Ge2SbS2I3 in Cmcm by TASK => effective mass of electrons 0.26 m0
anatase hafnium oxide by PBE => bulk modulus B0 185 GPa; vs expt.: HfO2 (PbCl2 type, Pnma): bulk modulus = 340 GPa